First-principles data

Mg5ZnSe6 (R3) | LDA (remark: doubtful) | minimum optical phonon frequency ω_min at the Γ point (imaginary modes negative) 48.42 cm^-1
ordered In0.5Al0.5N (No. 33), uniaxial strain ε = +1% along [010] | MACE-MPA-0 (machine-learned potential) | average volume per atom 13.0 Å³ per atom
La4Se3S2O2 (No. 38) | PW91 | formation energy -2.22 eV atom⁻¹
hcp Ba (No. 194) | PBEsol | density of states within about 0.4 eV of the Fermi energy 1.681 states/eV per atom | ħω_p (directional average) 2.521 eV | Drude plasma frequency for light polarized in the basal plane 2.569 eV | c-axis Drude plasma frequency 2.423 eV | direction-averaged resistivity scaling figure of merit (ρ_0λ) 26.30 10⁻¹⁶ Ω m² | basal-plane ρλ 25.78 10⁻¹⁶ Ω m²
ordered MgS0.5Se0.5 (No. 115) | HSE06@PBE | theoretical lowest direct band-gap energy E_dir 3.668 eV
MgZnTi2O6 (R3), +1% biaxial strain in the (0001) plane | PBE | average volume per atom 10.7 Å³ per atom
W5Ge3 (P63/mcm) | PET-OMat-S (machine-learned potential) | minimum optical phonon frequency ω_min at the Γ point (imaginary modes negative) 45.81 cm^-1
PbMn6GeC2 (No. 123) | MACE-MPA-0 (machine-learned potential) | minimum optical phonon frequency ω_min at the Γ point (imaginary modes negative) 77.16 cm^-1